DFT-PBEsol run on Mn3AlTe6 in #1, P at the Te position (next to 5 Mn), 1 in 18 finished: unit cell dimension a = 3.873 Å, b lattice parameter = 6.760 Å, unit-cell parameter c = 9.644 Å, average nearest-neighbor distance at the 5-coordinate dopant site = 2.383 Å, ΔV/V (per-atom volumes) = -3.339 %
DFT (r2SCAN) run on T′-lanthanum copper oxide, B at the Cu position, 1 in 5 finished: unit cell dimension a = 4.035 Å, unit-cell parameter c = 12.50 Å, average nearest-neighbor distance at the 4-coordinate dopant site = 1.812 Å, ΔV/V (per-atom volumes) = 1.166 %
hybrid DFT (HSE06) run on MgLaNi2Ga2 in #164, (11-20)-oriented surface, 4.2 Å film finished: electron work function = 3.6 eV
DFT-PBEsol run on Pd2Ge in P31m, In substituting for Ge (site 1 of 2), 1 in 9 finished: D(E) averaged from about 0.4 eV below to about 0.4 eV above EF = 0.274 states/eV per atom
PBEsol+U run on VMoO5 in P4/n, W substituting for Mo, 1 in 4 finished: largest single-site spin moment (m_max) = 0.993 μ_B
hybrid DFT (HSE06) run on Ti4Al3 in #65 finished: calculated Eg = 0.0 eV
DFT-PBEsol run on CaRu2SiP in Fmm2 finished: calculated Eg = 0.0 eV
WC run on Rb2ScInCl6 in #148, neutral H interstitial, 30-atom cell, from the pure elements (remark: doubtful: it includes the strain energy of another functional's geometry) finished: formation energy E_f = 1.6 eV
DFT (r2SCAN) run on Sr2ZnAsBi in P-1, Ca substituting for Sr (3-fold site), 1 in 12 finished: unit cell dimension a = 4.528 Å, b lattice parameter = 7.713 Å, unit-cell parameter c = 9.525 Å, average nearest-neighbor distance at the 3-coordinate dopant site = 2.938 Å, ΔV/V (per-atom volumes) = -0.891 %
r²SCAN+rVV10 run on Ti3Cu2O in P4132, (001) surface, 8.3 Å film finished: electron work function = 3.9 eV
r²SCAN+rVV10 run on Pt7Ni5 in P2/m, neutral Pt vacancy (next to 7 Ni and 5 Pt), 24-atom cell finished: D(E) averaged from about 0.4 eV below to about 0.4 eV above EF = 0.987 states/eV per atom, DOS spin polarization near EF = -44.36 %, M_tot per cell = 13.07 μ_B, largest single-site spin moment (m_max) = 1.029 μ_B
r²SCAN+D3(BJ) run on Sb2Ga2STe3Se2 in #8 finished: density = 5.846 g/cm³, avg. NN distance rNN = 2.679 Å, unit cell dimension a = 20.83 Å, b lattice parameter = 3.889 Å, unit-cell parameter c = 7.028 Å, β (conventional cell) = 107.5 degrees
optB88-vdW run on YPtPdIn in P63mc, neutral Pt vacancy, 32-atom cell finished: D(E) averaged from about 0.4 eV below to about 0.4 eV above EF = 0.533 states/eV per atom
DSH run on hexagonal lanthanum sesquioxide in #164, vanadium at the La position, 1 in 18 finished: calculated energy of the lowest unoccupied state relative to the highest occupied state = 5.221 eV, M_tot per cell = 2 μ_B, largest single-site spin moment (m_max) = 1.506 μ_B
vdW-DF3-opt1 run on K4Si2AsP3 in Cm finished: mixing enthalpy with respect to Ibam K2SiP2 and Ibam K2SiAs2 = 1.534 meV atom⁻¹
DFT (r2SCAN) run on Mg3Hf2 in #166, Zr at the Hf position, 1 in 14 finished: unit cell dimension a = 3.198 Å, unit-cell parameter c = 38.46 Å, average nearest-neighbor distance at the 12-coordinate dopant site = 3.169 Å, ΔV/V (per-atom volumes) = 0.234 %
LDA (VWN) run on CaPdIn2 in Cmcm, (001) surface, 3.9 Å film finished: D(E) averaged from about 0.2 eV below to about 0.2 eV above EF = 1.191 states/eV per atom
hybrid DFT (HSE06) run on LaInOSe2 in #129, (100)-oriented surface, 4.1 Å film finished: electron affinity χ = 3.1 eV
DFT (r2SCAN) run on YAgOSe in #166, (11-20)-oriented surface, 9.9 Å film finished: electron affinity χ = 3.9 eV
DFT-PBEsol run on MnNi2Al3 in #123 finished: formation energy from the elements = -0.5 eV/atom
r²SCAN+rVV10 run on Pt2Fe3Si2 in C2/m finished: D(E) averaged from about 0.4 eV below to about 0.4 eV above EF = 0.467 states/eV per atom, DOS spin polarization near EF = -33.76 %, largest single-site spin moment (m_max) = 2.725 μ_B
DFT (r2SCAN) run on Sr4Ir2CoPt in #6 finished: D(E) averaged from about 0.4 eV below to about 0.4 eV above EF = 0.586 states/eV per atom, DOS spin polarization near EF = -30.18 %, largest single-site spin moment (m_max) = 1.666 μ_B
DFT-PBEsol run on Ga3AlPSb3 in P3m1 finished: formation energy from the elements = -0.2 eV/atom
PET-MAD-S 1.6 (machine-learned potential) run on Ca4Ga8SnGe3 in I4/mmm finished: formation energy from the elements = -0.3 eV/atom